Simulation summary

HISS + one-dimensional multiphonon theory with HSE06 coupling predicts that a Pd-for-Ga substitution in zinc-blende gallium arsenide (net spin 3 μB at charge 0 and 2 μB at charge -1) (remark: the spin is unsure; from an extrapolated curve; other routes probably dominate; such values missed their lab check badly, and real capture can be far faster) has a direct multiphonon hole capture cross-section at 300 K, charge state -1 of 3e-18 cm².

rev-vdW-DF2 gives inward diffusion of O at the Si-terminated tetragonal MoSi2(112) surface (the most weakly bound atom of an adsorbed layer of 9.7 O atoms/nm² (8 per cell), with the others left on the surface, from its most stable site up to 2.15 Å deep to that 2.15 to 4.3 Å deep) (remark: not checked against measurements; the layer reconstructs the surface, and other reconstructions may be lower; a whole plane shifted sideways, so it may depend on the slab's size; metastable, as a structure with a displaced host atom lies over 1 eV lower; not the effective barrier, as the route passes a lower minimum that would trap the atom) an energy of the saddle point relative to the starting site, without zero-point energy of 3.17 eV.

DD-RSH-CAM gives Pd on Al's site in In3AlAs4 [P-43m] (an ordered alloy) a no-phonon line energy for hole trapping by the defect in charge state -1 of 0.60 eV.

r2SCAN gives an O atom (bonded to 3 In; 3.19 Å from the defect) at interstitial H (charge -1; as a hydroxyl; nearest metals Zn at 2.5 Å, In at 2.8 Å, In at 3.0 Å, In at 3.1 Å and Zn at 3.2 Å) in a-In–Ga–Zn–O with cation ratio In:Ga:Zn = 2:1:2 (remark: such values missed their lab check; a learned potential made the glass; metals trap two of the electrons, and in HSE06 such forms are almost never as stable as charge +1) an oxygen-17 quadrupolar coupling C_Q of 2.90 MHz and an electric field gradient asymmetry parameter of 0.37.

r2SCAN predicts that a near-interface Ge vacancy in a pseudomorphic Si0.5Ge0.5/Si(001) heterostructure (7.7 Å into the Si0.5Ge0.5 from interface 1, at a site bonded to 3 Ge + 1 Si) (remark: one site in one model; shallow levels aren't counted; a nearby site is lower; a lower state of another sort isn't counted; the defect moves or rebonds away from this site) has an equilibrium charge state with EF = E_VBM of Si0.5Ge0.5 of 0.00 e and an equilibrium charge state with EF at the conduction band edge of Si0.5Ge0.5 of -2 e.

rev-vdW-DF2 predicts that the dissociation of adsorbed (CH3)2NNH2 into adsorbed N(CH3)2 and adsorbed NH2 on Rh(111) bearing 1.9 acetylacetonate ligands per nm² (1.57 nm² cell, acac: acetylacetonate) has a N–N distance at the transition state (breaking bond) of 2.72 angstrom, a magnitude of the TS imaginary frequency with the slab atoms held fixed of 88 cm-1, a net Bader charge of the adsorbate at the transition state of -0.19 e and a change in forward activation energy on including zero-point energy of -0.20 eV.

binary-encounter-Bethe (BEB) theory on Hartree-Fock orbitals with an ωB97M-V threshold predicts that gaseous ZrH(NHMe)3 (name: hydridotris(methylamido)zirconium) (remark: not checked against measurements) has a rate coefficient for ionization by electron impact (Maxwell–Boltzmann distribution, k_BT_e = 2 eV) of 8.2e-16 m³/s and a rate coefficient for ionization by electron impact (Maxwell–Boltzmann distribution, k_BT_e = 3 eV) of 5.5e-15 m³/s.

harmonic transition-state theory on optB88-vdW//rev-vdW-DF2 predicts that the elementary step Al(CH3)2Cl* → Al(CH3)2* + Cl* on the Al/Sc-terminated Al3Sc(111) surface precovered by 2.5 acac nm⁻² (2.03 nm² cell, acac: acetylacetonate) (remark: the same calculation in rev-vdW-DF2 missed its lab check on clean surfaces' barriers; the barrier may be too high, as the path starts above the reactants' lowest state; may be too fast, as any rise to the separated fragments isn't counted) has a base-10 logarithm of the forward reaction rate constant in s⁻¹ at 200 °C of 3.9, a base-10 logarithm of the forward reaction rate constant in s⁻¹ at 300 °C of 5.3, a base-10 logarithm of the forward reaction rate constant in s⁻¹ at 400 °C of 6.3 and a log10 of the unblocked reaction probability per gas-surface encounter at 300 °C (no blocking by the layer) of -0.4.

rev-vdW-DF2//r2SCAN+rVV10 predicts that the reaction Hf(CH3COO)* + 3 Cl* → Hf vacancy + HfCl3(CH3COO)(g) at a top Hf atom (originally bonded to 4 O and 3 Cl) on chlorinated monoclinic HfO2(-111), with 9.2 Cl per nm² (1.31 nm² cell) (remark: not checked against measurements; includes the strain of a crowded layer; may include a rearrangement of the surface) has an energy cost of releasing the etch product from the surface into the gas phase of 1.97 eV.

r2SCAN predicts that an O atom (bonded to 3 In and 1 Zn; 2.59 Å from the defect) at an O vacancy with one H 2.0 Å away (charge -1; as H on metal; the missing O was bonded to 1 In, 1 Ga and 1 Zn; the metals nearest to the vacant site are Zn at 1.6 Å, Ga at 1.7 Å, In at 2.3 Å, Zn at 3.4 Å and In at 3.4 Å) in amorphous In-Ga-Zn oxide (In:Ga:Zn = 5:1:6) (remark: not checked against measurements; a learned potential made the glass; it may ionize in a larger cell; metals trap two of the electrons, and in HSE06 such forms are almost never as stable as charge +1; without the cell's charged background, about 0.2 eV higher per unit of positive charge; with the core hole its sign may differ) has an initial-state O 1s core-level shift (CLS) from the mean O binding energy in the defect-free film of 0.39 eV and a change in the atom's initial-state O 1s binding energy on introducing the defect of -0.29 eV.

r2SCAN predicts that B on Al's site at the As core of the 30° Shockley partial in AlAs [F-43m] (Burgers vector 1/6⟨112⟩, line along ⟨110⟩, glide plane (111), core structure: glide set, with its core atoms paired along the line, one defect per 16.1 Å of line) (remark: this method missed its lab check in Si) has an Eb to the dislocation (q = 0, Eb > 0 attractive) of 0.31 eV.

PBE0-D3(BJ) on a saddle from the learned potential OrbMol-v2 gives gas-phase ligand exchange between Rh(CH3)3F3 and Al(CH3)3 to form Rh(CH3)4F2 and Al(CH3)2F (remark: not checked against measurements; DFT didn't confirm this saddle; a species has a lower, rearranged form) a transition-state electronic energy relative to the separated reactants (doublet path, step 1 of 2) of -214.9 kJ/mol and a transition-state electronic energy relative to the separated reactants (doublet path, step 2 of 2) of -309.3 kJ/mol.

TASK on r2SCAN geometries gives Sb-site-doped InSb (F-43m) with 4.5×10²⁰ S atoms per cm³ (3.12% of that sublattice) (periodic array of neutral dopants, at the undoped r2SCAN+rVV10 lattice, no spin-orbit coupling) (remark: not checked against measurements) an Ω_cell × rms electron–dopant matrix element Mkk′ for k and k′ 0.83 Å⁻¹ apart at 0.74 eV from the band edge of 300 eV Å³.

transition-state theory on PBEsol with r2SCAN+rVV10's prefactor predicts that a single P adatom on Al(110) (remark: the same calculation in r2SCAN+rVV10 missed its lab check on barriers) has a surface-diffusion hop rate per path, lowest-barrier direction, 25 °C of 0.39 s⁻¹, a surface-diffusion hop rate per path, lowest-barrier direction, 100 °C of 140 s⁻¹, a surface-diffusion hop rate per path, lowest-barrier direction, 250 °C of 110000 s⁻¹ and a surface-diffusion hop rate per path, lowest-barrier direction, 400 °C of 4.2e+06 s⁻¹.

HSE06 gives a Sc-for-Mg substitution in B1 magnesium oxide (charge 0, spin 1/2, about D4h symmetry, nucleus: Mg with 6 O at 2.10 to 2.11 Å, 2.98 Å from the atom with the most spin, mean of 4 alike) an e²qQ/h for ²⁵Mg of 0.87 MHz, a Voronoi spin population of the atom of 0.011 electrons and a d-orbital spin population in the atom's PAW sphere of 0.002 electrons.

r2SCAN gives interstitial H near the interface of SiO2 on the polar faces of 4H-SiC (model 3) (2.0 Å into the amorphous SiO2 from interface 2, the C face, (000-1), of 4H-SiC against SiO2, bonded to 1 C at charge +1, bonded to 1 C at charge -1) (remark: one site in one model; shallow levels aren't counted; includes a wider rearrangement of the stack; its depth differs with its charge) a stable charge state in the p-type limit (EF at the top of the 4H-SiC valence band) of 1 e and a stable charge state for EF at the 4H-SiC conduction band minimum of -1 e.